Calculated properties

r²SCAN+SOC predicts that a neutral phosphorus vacancy (VP) in Ca1 P1 Pt3 (space group Pm, No. 6) (30-atom cell) has a density of states within about 0.4 eV of the Fermi energy of 0.335 states/eV per atom.
WC predicts that a silver-on-tantalum substitution (AgTa) in CrB-type TaB (1 in 14) has a density of states within about 0.4 eV of the Fermi energy of 0.257 states/eV per atom.
r²SCAN+rVV10 predicts that a neutral zinc vacancy (VZn) in Ga1 Rh1 Zn2 (space group P4/mmm, No. 123) (32-atom cell) has a density of states within about 0.4 eV of the Fermi energy of 0.373 states/eV per atom.
r²SCAN+rVV10 gives a neutral cobalt-on-indium antisite (CoIn) (next to 1 Co, 4 Hf, 5 In and 2 Zr) in Co2 Hf2 In5 Zr2 (space group P2/m, No. 10) (33-atom cell) (remark: doubtful: the cells may be in different spin or electronic states, so their differences needn't come from the stated change) a density of states within about 0.4 eV of the Fermi energy of 0.520 states/eV per atom.
DFT-PBEsol gives In3 O2 Sr9 (space group P-3m1, No. 164) a density of states within about 0.4 eV of the Fermi energy of 0.817 states/eV per atom.
DFT-PBEsol predicts that a neutral Ca vacancy (next to 10 Ag and 8 Zn) in Ca2Ag5Zn5 (space group Pmmm) (24-atom cell) has a density of states within about 0.4 eV of the Fermi energy of 0.413 states/eV per atom.
hybrid DFT (HSE06) gives Ag1 Al5 Ti2 (space group P4/mmm, No. 123) a density of states within about 0.4 eV of the Fermi energy of 0.308 states/eV per atom.
DFT-PBEsol gives a neutral palladium-on-copper antisite (PdCu) in Al1 Cu2 Ga1 Pd2 Zr2 (space group P-4m2, No. 115) (32-atom cell) a density of states within about 0.4 eV of the Fermi energy of 0.439 states/eV per atom.
hybrid DFT (HSE06) predicts that a neutral Mo vacancy in ZrTaMo2S8 (space group P-6m2) (36-atom cell) has a density of states within about 0.4 eV of the Fermi energy of 0.188 states/eV per atom.
DFT-PBEsol gives a nickel-on-iron substitution (NiFe) (9-fold site) in B2 Fe5 Hf1 (space group Immm, No. 71) (1 in 15) a density of states within about 0.4 eV of the Fermi energy of 0.735 states/eV per atom, a spin polarization near EF of -24.78 %, a total spin moment ms of the cell of 24.18 μB and a highest spin moment of any atom of 1.807 μB.
DFT-PBEsol predicts that a neutral hydrogen interstitial defect (H_i) in Ir2 Ru1 Y4 (space group R-3m, No. 166) (28-atom cell) has a density of states within about 0.4 eV of the Fermi energy of 0.479 states/eV per atom.
HSEsol predicts that a lead-on-silver substitution (PbAg) in Ag1 Au2 In1 Sb2 (space group P-4m2, No. 115) (1 in 4) has a density of states within about 0.4 eV of the Fermi energy of 0.303 states/eV per atom.